DFT results

With DFT-HSE06, we obtain for In₂NP [P3m1] (-0.75% (0001) biaxial strain) an atomic volume of 20.0 Å³/atom.
Calculations on PtN2 [Pa-3] with DFT (LDA) yield an atomic volume of 8.9 Å³/atom.
With DFT-PBEsol, we obtain for FePdCu2 [P4mm] (+1% uniaxial strain along [100]) an atomic volume of 12.3 Å³/atom.
Calculations on Mg₅Li [P6̄2m] with vdW-DF3-opt1 yield an atomic volume of 21.8 Å³/atom.
Calculations on Mg₂SnSiO₆ [C2/m] with DFT-PBEsol yield an atomic volume of 9.5 Å³/atom.
With DFT-r2SCAN, we obtain for LaNiGe [P4/nmm] an atomic volume of 20.9 Å³/atom.
With rVV10, we obtain for BiSb₃SeTe₅ [Pm] an atomic volume of 33.7 Å³/atom.
With DFT-r2SCAN, we obtain for MgAg₅ [P6̄2m] an atomic volume of 17.4 Å³/atom.
Calculations on CaPdNiP₂ [F222] with optB88-vdW yield an atomic volume of 16.0 Å³/atom.
Calculations on MgCdHg₃S₅ [R3m] (-1.5% (101̄0) biaxial strain) with DFT-PBEsol yield an atomic volume of 24.3 Å³/atom.
With OFR2, we obtain for Ti₃ZnIn₂ [P4/mmm] an atomic volume of 17.4 Å³/atom.
With PET-MAD-S 1.6 (machine-learned potential), we obtain for AuPd₂In [P4/mmm] an atomic volume of 16.7 Å³/atom.